DFT results

mBEEF run on wurtzite magnesium selenide [P63mc], carbon replacing selenium, 1 out of 24 (remark: doubtful: differences from other cells or methods may come from unequal k-meshes, smearings or other settings) finished: largest spin moment on one atom = 0.725 μB
DFT-PBEsol run on Zn2SiO4 [R-3], Sb substituting for Zn (site 2 of 2), 1 in 12 (remark: doubtful: differences from other cells or methods may come from unequal k-meshes, smearings or other settings) finished: largest spin moment on one atom = 0.149 μB
DFT-PBEsol run on BaCrCuS2Te [P21/m] finished: largest spin moment on one atom = 2.851 μB, energy of mixing from BaCuCrTe3 and BaCuCrS3 in the P21/m structure = 34.44 meV/atom
r²SCAN+D3(BJ)-ATM run on titanium(III) chloride [C2/c] finished: largest spin moment on one atom = 0.826 μB